In₂GaAl₃As₆ (space group No. 8) (+2% (010) biaxial strain, out-of-plane dimension fixed) was studied in DFT (PBE), where its mean NN distance equals 2.546 Å, its minimum first-shell coordination distance d_min of Ga equals 2.538 Å and its maximum first-shell Ga–neighbour separation r_max equals 2.565 Å. Within DFT (PBEsol), an atomically thin sheet of ZrSSe (isotropic in-plane strain of +1%) is found to have a mean NN distance of 2.594 Å, a separation of the outermost nuclei along the surface normal of 2.990 Å, a minimum first-shell coordination distance d_min of Zr of 2.547 Å and a maximum first-shell Zr–neighbour separation r_max of 2.688 Å. Within DFT (PBE), MgZn₂O₃ (space group No. 36) (+2% (010) biaxial strain, out-of-plane dimension fixed) is found to have a mean NN distance of 2.019 Å, a minimum first-shell coordination distance d_min of O of 2.009 Å and a maximum first-shell O–neighbour separation r_max of 2.044 Å. Mg10TlIn (space group C2) (-3.6% biaxial strain in the (001) plane, other dimensions held) was studied in r2SCAN meta-GGA, where its mean NN distance equals 3.052 Å, its minimum first-shell coordination distance d_min of In equals 3.055 Å and its maximum first-shell In–neighbour separation r_max equals 3.154 Å. Within DFT (PBEsol), ordered In₀.₈Ga₀.₂P₀.₈As₀.₂ (space group No. 8) (+2% (001) biaxial strain, out-of-plane dimension fixed) is found to have a mean NN distance of 2.513 Å, a minimum first-shell coordination distance d_min of As of 2.624 Å and a maximum first-shell As–neighbour separation r_max of 2.657 Å. Within DFT (PBE), ordered Cd₀.₅Zn₀.₅Se₀.₅Te₀.₅ (space group No. 156) (-4.5% strain along [1-100], no Poisson relaxation) is found to have a mean NN distance of 2.543 Å, a minimum first-shell coordination distance d_min of Se of 2.459 Å and a maximum first-shell Se–neighbour separation r_max of 2.647 Å. Within PBE+D3(BJ), ordered WS₀.₅Se₁.₅ (space group No. 156) (-1.5% strain along [1-100], no Poisson relaxation) is found to have a mean NN distance of 2.484 Å, a minimum first-shell coordination distance d_min of S of 2.407 Å and a maximum first-shell S–neighbour separation r_max of 2.417 Å. An atomically thin sheet of SnAs₂Se₂Te₂ was studied in rVV10, where its mean NN distance equals 2.844 Å, its separation of the outermost nuclei along the surface normal equals 10.96 Å, its unit cell dimension a equals 4.067 Å and its average of the 6 shortest interatomic distances from the As site equals 2.882 Å. Within DFT (PBE), LaPd₂As₂ (space group No. 139) (in the CaPd₂As₂ lattice) is found to have a mean NN distance of 2.680 Å and an average of the 16 shortest interatomic distances from the La site of 3.344 Å. Within r2SCAN meta-GGA, a sheet of WMoS4 (-1% biaxial strain in its plane) is found to have a mean NN distance of 2.399 Å, a separation of the outermost nuclei along the surface normal of 3.138 Å, a minimum first-shell coordination distance d_min of W of 2.395 Å and a maximum first-shell W–neighbour separation r_max of 2.405 Å. Within PBE+D3(BJ), VPtSSe3 (space group P3m1) (-4.5% biaxial strain in the (0001) plane, other dimensions held) is found to have a mean NN distance of 2.435 Å, a minimum first-shell coordination distance d_min of Pt of 2.464 Å and a maximum first-shell Pt–neighbour separation r_max of 2.466 Å. Ti₃V₂CN₄ (space group No. 166) (+2.4% strain along [11-20], no Poisson relaxation) was studied in DFT-LDA, where its mean NN distance equals 2.063 Å, its minimum first-shell coordination distance d_min of C equals 2.032 Å and its maximum first-shell C–neighbour separation r_max equals 2.048 Å.